Au₃CuTi₂ (P4mm) | PBEsol | mean density of states in a window of roughly ±0.4 eV centred on EF: 0.698 states/eV per atom | electron spin polarization in an energy window around EF: 15.43 % | largest atomic spin magnetic moment: 0.283 μB
PtLaSi₂ (C2/c) | HISS | mean density of states in a window of roughly ±0.4 eV centred on EF: 0.286 states/eV per atom
Mo₃N₂ (R-3m), C substituting for N (C_N), 1 in 14 | PBEsol | mean density of states in a window of roughly ±0.4 eV centred on EF: 0.516 states/eV per atom
TiCoSi (P-62m) | LDA | mean density of states in a window of roughly ±0.4 eV centred on EF: 0.729 states/eV per atom
Nb₃As₂P (Imm2) | BEEF-vdW | mean density of states in a window of roughly ±0.4 eV centred on EF: 0.288 states/eV per atom
G-phase Al₁₂Mn, Au substituting for Al (Au_Al), 8.33% Au | SCAN+rVV10 | mean density of states in a window of roughly ±0.4 eV centred on EF: 0.409 states/eV per atom
CuNiSr₂Sb₂ (P-6m2), Al substituting for Ni (Al_Ni), 1 in 4 | vdW-DF2 (remark: doubtful) | mean density of states in a window of roughly ±0.4 eV centred on EF: 0.350 states/eV per atom
Pd₄Yb₃ (R-3), Ta substituting for Yb (Ta_Yb), 1 in 12 | HSE06 | mean density of states in a window of roughly ±0.4 eV centred on EF: 0.524 states/eV per atom
PtCuCaGe₂ (I-4m2), neutral antisite Pt on the Ge sublattice (Pt_Ge), 25-atom cell | PBEsol | mean density of states in a window of roughly ±0.4 eV centred on EF: 0.438 states/eV per atom
In₃La₉O₂ (P-3m1), neutral O vacancy (V_O), 28-atom cell | PBEsol | mean density of states in a window of roughly ±0.4 eV centred on EF: 1.070 states/eV per atom
Ti₂Ge (I4/mcm), In substituting for Ge (In_Ge), 1 in 8 | HSE06 | mean density of states in a window of roughly ±0.4 eV centred on EF: 0.403 states/eV per atom
TaZr₃Y₃N₈ (R-3m), neutral Zr vacancy (V_Zr), 30-atom cell | HSE06 | mean density of states in a window of roughly ±0.4 eV centred on EF: 0.036 states/eV per atom
Sn₃Cu₁₀ (P6₃/m), Bi substituting for Sn (Bi_Sn), 1 in 6 | PBEsol | mean density of states in a window of roughly ±0.4 eV centred on EF: 0.254 states/eV per atom
Y₅S₇ (C2/m), P substituting for S (P_S) (site 2 of 4), 1 in 21 | rev-vdW-DF2 | mean density of states in a window of roughly ±0.4 eV centred on EF: 0.133 states/eV per atom
AuNiPdMn (I-4m2), Li substituting for Ni (Li_Ni), 1 in 8 | PBEsol | mean density of states in a window of roughly ±0.4 eV centred on EF: 0.825 states/eV per atom | electron spin polarization in an energy window around EF: -0.40 % | net spin magnetic moment per cell: 0.547 μB | largest atomic spin magnetic moment: 3.772 μB
CuNiNb₆ (I4/mmm), neutral Ni vacancy (V_Ni), 32-atom cell | SG4 | mean density of states in a window of roughly ±0.4 eV centred on EF: 0.998 states/eV per atom
PtNi₅CoFe (Immm) | HISS (remark: doubtful: the cell isn't fully relaxed) | mean density of states in a window of roughly ±0.4 eV centred on EF: 0.283 states/eV per atom | electron spin polarization in an energy window around EF: -37.11 % | largest atomic spin magnetic moment: 3.340 μB | E_mix (ref. FeCoPt₆ and FeCoNi₆, both Fm-3m): -130.5 meV/atom
Y3PdZn3Si2 (P31m) | PBEsol | mean density of states in a window of roughly ±0.4 eV centred on EF: 0.430 states/eV per atom
Sc₃YTe₈ (C2) | LDA | mean density of states in a window of roughly ±0.4 eV centred on EF: 0.387 states/eV per atom
ZnPd₆W (P4/mmm) | HSE06 | mean density of states in a window of roughly ±0.4 eV centred on EF: 0.273 states/eV per atom
Pt₇Nb (C2/m) | optB88-vdW | mean density of states in a window of roughly ±0.4 eV centred on EF: 0.821 states/eV per atom
RuCaBa₂Se₆ (C2/m) | r2SCAN | mean density of states in a window of roughly ±0.4 eV centred on EF: 0.535 states/eV per atom | largest atomic spin magnetic moment: 0.000 μB
SrCaRu2O6 (Amm2), P substituting for O (site 2 of 4), 1 in 18 | r2SCAN | mean density of states in a window of roughly ±0.4 eV centred on EF: 0.628 states/eV per atom
YCuSi (P63/mmc), Zn substituting for Si, 1 in 8 | optPBE-vdW | mean density of states in a window of roughly ±0.4 eV centred on EF: 0.519 states/eV per atom